Calculated properties

When a (1 1 0) slab of Pt3AuZn4 (space group P4/mmm, No. 123) (film thickness 6.0 Å) is calculated with HSE (remark: doubtful), the density of states within about 0.2 eV of the Fermi energy is 0.265 states/eV per atom.

We ran HSE on a (1 0 0) slab of BeCd3Te4 (space group I-42m, No. 121) (film thickness 15.7 Å) and found that its calculated E_g (direct) is 1.431 eV.

We ran HISS on Ba2SrCl6 (space group Immm, No. 71) and found that its electron band mass is 0.41 m0.

We ran GGA-PBEsol on a (0 1 0) slab of potassium tetrafluoromanganate(III) (space group P21/c, No. 14) (film thickness 11.5 Å) and found that its ionization energy is 5.1 eV.

When a neutral Co-on-Ni antisite defect (10-fold site) in YCo4Ni8 (space group C2/m, No. 12) (supercell of 26 atoms) is calculated with PBEsol+DMFT, the long-time d-shell moment in the paramagnet (maximum over sites) is 0.966 Bohr magnetons and the largest instantaneous d-shell magnetic moment is 1.633 Bohr magnetons.

We ran vdW-DF2 on a Cd substitutional on Ca (site 3 of 3) in 5H-CaAlSi (1 of 15 replaced) (remark: doubtful) and found that its substitution energy is 1.8 eV.

When Y5Sc3P8 (space group R-3m) is calculated with PET-OMAD-S (machine-learned potential), the bulk modulus B is 87 GPa.

We ran LDA on CuRe2Co3Si3 (space group Amm2, No. 38) and found that its density of states within about 0.4 eV of the Fermi energy is 0.927 states/eV per atom.

We ran vdW-DF-cx on a film, in (010) orientation, of K2NaGaAs2 (≈7 Å thick, K → Cs substitution at the outermost K sites) and found that its ionization energy is 1.1 eV.

When Na3YCl6 (space group R-3) is calculated with GGA-PBEsol (remark: doubtful), the electron band mass is 2.60 m0.

When NiCuS4 (space group C2/c, No. 15) is calculated with HSE (remark: doubtful: it includes the strain energy of another functional's geometry), the ΔH_f is -0.2 eV atom⁻¹.

When a (10-10) slab of IrNi5 (space group P-62m, No. 189) (film thickness 3.8 Å) is calculated with HSE03 (remark: doubtful: it includes the strain energy of another functional's geometry), the surface energy is 1.6 J m-2.

When La2Co3Ir3Rh4 (space group Imm2, No. 44) is calculated with optPBE-vdW, the magnetic moment is 0.3 Bohr magnetons per atom.

We ran PBEsol+DMFT on CsMoTeO6 (space group P312, No. 149) and found that its long-time d-shell moment in the paramagnet (maximum over sites) is 0.359 Bohr magnetons, its largest instantaneous d-shell magnetic moment is 1.593 Bohr magnetons and its quasiparticle mass enhancement factor m*/m_b is 1.582.

When a (10-10) slab of TaMnGe (space group P-62m, No. 189) (film thickness 16.7 Å) is calculated with GGA-PBEsol, the mean NN distance is 2.465 Å, the distance between the top and bottom atomic planes of the slab is 15.47 Å and the smallest interatomic separation is 2.334 Å.

When a (0 0 1) slab of LiFeSn2O6 (space group C2/c, No. 15) (film thickness 11.0 Å) is calculated with HSE (remark: not the ground state), the surface energy is 1.1 J m-2.

When Rb2Li4Ac2Bi3Sb (space group Cm, No. 8) is calculated with HSE, the arithmetic mean of the Voigt and Reuss shear moduli is 18.50 GPa, the Young's modulus (Voigt–Reuss–Hill average) is 43.90 GPa, the E_mix (ref. RbLi2AcBi2 and RbLi2AcSb2, both P-3m1) is 0.706 meV per atom, the isotropic Poisson ratio (VRH) is 0.186, the longitudinal sound velocity v_l (polycrystalline) is 2.868 km/s and the speed of sound (shear waves, polycrystal) is 1.780 km/s.

We ran GGA-PBEsol on a Ni substitutional on Cu in Pd2CuAs (space group Fm-3m, No. 225) (1 of 8 replaced) and found that its density of states within about 0.4 eV of the Fermi energy is 0.454 states/eV per atom.

When a film, in (11-20) orientation, of TiAuAl (≈11 Å thick, Al → Sn substitution at the outermost Al sites) is calculated with GGA-PBEsol, the density of states within about 0.2 eV of the Fermi energy is 0.832 states/eV per atom, the spin polarisation near the Fermi level is -3.56 % and the maximum local spin moment is 0.397 Bohr magnetons.

When a Ge substitutional on Al (next to 6 Al and 8 Ni) in PtNi2CuAl4 (space group P4mm, No. 99) (1 of 16 replaced) is calculated with r²SCAN, the density of states within about 0.4 eV of the Fermi energy is 0.325 states/eV per atom.

We ran r2SCAN+rVV10 on a neutral Se vacancy defect (site 7 of 8) in Nb2WMoSe8 (space group P1, No. 1) (supercell of 24 atoms) and found that its average outward relaxation of the first-neighbor shell around the defect is -0.110 Å and its greatest distance moved by any host atom is 0.135 Å.

We ran HSE on Cd substituting for Sn (next to 3 Au and 1 Sb) in Au2Sn2Sb (space group Cmc21) (1 in 12) (remark: doubtful: it includes the strain energy of another functional's geometry) and found that its substitution energy is -0.4 eV.

When a neutral Pt vacancy defect in Pt2CuZn (space group R-3m, No. 166) (36 atoms per supercell, pure elements as reference) is calculated with BEEF-vdW (remark: doubtful: it includes the strain energy of another functional's geometry), the E_form is 1.1 eV.

We ran TM on La4Al2O (space group I4/mmm, No. 139) and found that its calculated E_gap is 0.0 eV.